DFT results

We ran HSE on the (001) surface of PdCu2 [I4/mmm] (8.9 Å film) and found that its calculated band gap is 0.00 eV. We ran r²SCAN on Bi₂Cd₉Mg₆Se₁₃ [P1] (near pair) and found that its shortest distance between the two Bi atoms is 3.160 Å.